Computed values

r²SCAN+rVV10 predicts that Cu1 Mg1 Mn1 Pt1 Se4 [P4̄m2] has a density of 5.95 g/cm³, an energy above competing phases of 108 meV/atom, a cohesive energy of 3.96 eV/atom and a states at Fermi level of 0.26 per eV per atom.
r²SCAN+U predicts that I6 In1 Ni1 Tl1 [P2₁/c] has a density of 4.55 g/cm³ and an energy above competing phases of 22 meV/atom.
r²SCAN gives C2 Ga1 Mo3 [P6̄m2] a density of 8.71 g/cm³, an energy above competing phases of 45 meV/atom, a cohesive energy of 5.95 eV/atom and a states at Fermi level of 0.38 per eV per atom.
r²SCAN predicts that Dy1 Fe10 Mo2 [Immm] has a density of 8.57 g/cm³, an energy above competing phases of 63 meV/atom and a states at Fermi level of 0.58 per eV per atom. Measurements on Dy1 Fe10 Mo2 (ThMn12 type, I4/mmm) find a density of 8.6822 g/cm³ (theoretical density from lattice constants).